Simulation summary

formula	space group	system	method	remark	result
MoTa (100)	Cmmm	9.6 Å film	DFT (PBEsol)	-	density of states within about 0.2 eV of the Fermi level 1.236 states/eV per atom
Ni$_4$GeSi (010)	Pmn2$_1$	10.0 Å film	r2SCAN meta-GGA	-	density of states within about 0.2 eV of the Fermi level 0.585 states/eV per atom
hexagonal ReB$_2$ (10$\bar{1}$0)	-	5.0 Å film	r2SCAN meta-GGA	-	density of states within about 0.2 eV of the Fermi level 0.300 states/eV per atom
Ta$_4$ZrC$_5$ (010)	Immm	9.0 Å film	DFT (PBE)	-	density of states within about 0.2 eV of the Fermi level 0.276 states/eV per atom
InAgTe$_2$	R3m	-	WC	-	density of states within about 0.2 eV of the Fermi level 0.184 states/eV per atom; mean Fermi velocity 3.246 10⁵ m/s
Al$_4$CuPt (110)	Cmme	8.9 Å film	r2SCAN meta-GGA	-	density of states within about 0.2 eV of the Fermi level 0.385 states/eV per atom
ZrTaC2	P4/mmm	(110) surface, 6.9 Å film	DFT-LDA	-	density of states within about 0.2 eV of the Fermi level 0.282 states/eV per atom
Ti3CN2	Immm	(001) surface, 9.1 Å film	DFT (PBE)	-	density of states within about 0.2 eV of the Fermi level 0.502 states/eV per atom
Al$_2$NiCo (010)	Pmc2$_1$	9.8 Å film	revPBE	-	density of states within about 0.2 eV of the Fermi level 0.534 states/eV per atom
Si-II (001)	-	10.5 Å film	r2SCAN meta-GGA	-	density of states within about 0.2 eV of the Fermi level 0.319 states/eV per atom
Hf4PtCd	C2/m	(100) surface, 11.5 Å film	r2SCAN meta-GGA	-	density of states within about 0.2 eV of the Fermi level 0.959 states/eV per atom
Cu$_6$Ni (100)	C2/m	4.2 Å film	DFT-LDA	doubtful: the k-mesh, or the interpolation on it, may be too coarse	density of states within about 0.2 eV of the Fermi level 0.497 states/eV per atom
NbTa$_2$C$_3$ (10$\bar{1}$0)	P$\bar{3}$m1	10.8 Å film	DFT (PBE)	-	density of states within about 0.2 eV of the Fermi level 0.396 states/eV per atom
D023 HfAl3	I4/mmm	(100) surface, 9.8 Å film	DFT (PBE)	-	density of states within about 0.2 eV of the Fermi level 0.369 states/eV per atom
La	-	(0001) film, about 12 Å thick	DFT-LDA	-	density of states within about 0.2 eV of the Fermi level 1.891 states/eV per atom
Ge5Si2C	P3m1	-	DFT-LDA	doubtful	density of states within about 0.2 eV of the Fermi level 0.104 states/eV per atom